1. chalcopyrite SnMgSb$_{2}$: mBJ calculated widest gap near the Fermi level 0.874 eV, calculated gap between filled and empty levels 0.874 eV
2. GaAl$_{2}$Zr$_{6}$N$_{3}$ (C2/m, No. 12): PET-OMat-S (machine-learned potential) energy of formation -1.1 eV per atom
3. Al$_{2}$CuAgS$_{4}$ (I-42m, No. 121), (100) face, thickness t = 8.0 Å: HSE ionization potential 6.6 eV
4. Y$_{3}$PSb$_{2}$ (I4/mmm, No. 139): PET-OMAD-S (machine-learned potential) lowest optical phonon at the zone centre (negative if imaginary) 58.59 cm⁻¹
5. GaIn$_{2}$P$_{2}$Sb (Imm2, No. 44), (010) face, thickness t = 6.3 Å: r2SCAN+D3(BJ) ionization potential 4.6 eV
6. Ga2Se5 (C2/m), sheet, 2 layers: HSE06+D3 ionization potential 5.9 eV
7. Cu3AsS2Se2 (Fmm2): GGA-PBEsol density of states within about 0.4 eV of the Fermi level 0.359 states/eV per atom
8. CsVMo2O8, (10-10) film, about 15 Å thick, with Cr for the outermost Mo: HSE (remark: doubtful) electron affinity 4.7 eV
9. SnPbSr$_{2}$O$_{6}$ (P2$_{1}$/c, No. 14), Bi$_\text{Pb}$ center, 1-in-4 replacement: WC calculated gap between filled and empty levels 0.000 eV
10. CsKNa2Mg4Bi4 (I4mm): r²SCAN energy of formation -0.6 eV per atom
11. Cr3C2 (Cmcm), (110) surface, 8.0 Å film: PBEsol+DMFT largest lasting moment of a d shell in the paramagnet 0.732 μB, largest instantaneous moment of a d shell 2.121 μB, mass enhancement of the quasiparticles 1.448
12. SbSe$_{2}$ (P-1, No. 2): rev-vdW-DF2 volume 28 Å³ per atom
13. Chevrel-phase Mo$_{3}$S$_{4}$, Nb$_\text{Mo}$ center, 1-in-12 replacement: GGA-PBEsol substitution energy -0.5 eV
14. ferroelectric RbH2PO4 (Fdd2), N substituting for O (next to 1 H and 1 P), 1 in 16: HSE (remark: doubtful: the cell isn't fully relaxed) substitution energy 4.8 eV
15. AuCs$_{5}$AsP (R3m, No. 160): r²SCAN volume 39 Å³ per atom
16. Rh$_{3}$ScY$_{2}$ (Cmmm, No. 65), (100) face, thickness t = 9.4 Å: HSE (remark: doubtful: it includes the strain energy of another functional's geometry) surface energy 1.5 J/m²
17. InHg$_{2}$AgSeS$_{3}$ (Cm, No. 8): r²SCAN volume 26 Å³ per atom
18. MnFeSi (P3m1), neutral Mn-on-Fe antisite (next to 2 Mn and 6 Si), 36-atom cell, from the pure elements: PET-OMat-S (machine-learned potential) (remark: not the ground state) defect formation energy 0.0 eV
19. InGeTe$_{3}$ (P-31m, No. 162): r²SCAN mean electron mass 0.39 electron masses
20. Ga6As5Sb (Pmm2), neutral Sb-on-As antisite (site 2 of 3), 24-atom cell: r²SCAN mean outward shift of the defect site's first shell of neighbours 0.122 Å, largest shift of a host atom 0.136 Å
21. Ni$_{3}$Rh (I4/mmm, No. 139): SevenNet-l3i5 (machine-learned potential) energy of formation 0.0 eV per atom
22. NiFe$_{2}$Mn (P3m1, No. 156), (11-20) face, thickness t = 6.1 Å: r2SCAN+rVV10 density of states within about 0.2 eV of the Fermi level 0.740 states/eV per atom, spin polarisation near the Fermi level -60.26 %, largest spin moment on one atom 4.200 μB
23. In$_{4}$PdY$_{5}$ (P4/mmm, No. 123), (101) face, thickness t = 10.3 Å: GGA-PBEsol density of states within about 0.2 eV of the Fermi level 0.904 states/eV per atom
24. La$_{2}$OSe$_{2}$ (Cmcm, No. 63): GGA-PBEsol median energy of the optical transitions 4.974 eV
25. Pt$_{4}$Rh (R-3m, No. 166), (10-11) face, thickness t = 7.1 Å: SOGGA work function 5.6 eV
26. VMoWSe$_{6}$, freestanding sheet: HSE ionization potential 5.8 eV
27. Sc$_{5}$YS$_{6}$ (C2/m, No. 12), neutral V$_\text{Sc}$ center (site 1 of 3), supercell size: 36 atoms: r2SCAN+rVV10 density of states within about 0.4 eV of the Fermi level 0.474 states/eV per atom
28. Al$_{3}$Ir (P6$_{3}$/mmc, No. 194), Ta$_\text{Ir}$ center, 5.56% Ta substitution: r²SCAN density of states within about 0.4 eV of the Fermi level 0.169 states/eV per atom
29. AuPt$_{5}$ (P4/mmm, No. 123): r²SCAN volume 16 Å³ per atom
30. HfMg$_{2}$O$_{4}$ (Fd-3m, No. 227), neutral V$_\text{Mg}$ center, supercell size: 28 atoms: r²SCAN mean outward shift of the defect site's first shell of neighbours 0.199 Å, largest shift of a host atom 0.253 Å
31. PdIrNb$_{2}$Si$_{2}$ (Pmc2$_{1}$, No. 26), Ge$_\text{Si}$ center (site 1 of 2), 1-in-8 replacement: MACE-MPA-0 (machine-learned potential) substitution energy 0.8 eV
32. Hg$_{5}$Mn$_{2}$ (P4/mbm, No. 127), (100) face, thickness t = 4.9 Å: GGA-PBEsol work function 4.3 eV